Simulation summary

Calculations on CH3NC(CH3)(O)NCH3 adsorbed on Cu(111) with rev-vdW-DF2 yield a nearest surface Cu distance from adsorbate N of 1.99 Å, a nearest surface Cu distance from adsorbate O of 1.88 Å, a d_max(C-N) within the adsorbate of 1.52 Å, an adsorbate C–C bond length of 1.53 Å and an internal C-O bond length of the adsorbate of 1.36 Å.